First-principles data

When an unsupported 8-cation-layer Hf₀.₅Zr₀.₅O₂ (100) slab cleaved from the tetragonal P42/nmc phase (orientation given for a 3.6 Å × 3.6 Å × 5.2 Å cell, alternating hafnium and zirconium planes, biaxial strain ε = -3%, bare surfaces) is calculated with r²SCAN+rVV10 (remark: not checked against measurements; the film left that phase as it relaxed, and what it became depends on the search), the excess stress per surface in the direction of the 5.03 Å cell edge (positive values tensile) is -0.89 N/m, the half the slab's total excess 2D stress perpendicular to the 5.03 Å lattice vector (tensile positive) is 12.99 N/m and the per-face excess shear stress magnitude along the 5.03 Å cell vector is 0.02 N/m.

We ran r²SCAN+rVV10 on a free-standing (001) slab of nonpolar orthorhombic (Pbcn) ZrO₂ with 8 cation layers (indexing cell: 5.0 × 5.6 × 5.2 Å, adsorbates: none) (remark: not checked against measurements; the Pbcn crystal isn't quite a minimum; the film left that phase as it relaxed, and what it became depends on the search) and found that its excess stress per surface in the direction of the 5.03 Å cell edge (positive values tensile) is -3.51 N/m, its half the slab's total excess 2D stress perpendicular to the 5.03 Å lattice vector (tensile positive) is 12.86 N/m and its per-face excess shear stress magnitude along the 5.03 Å cell vector is 0.00 N/m.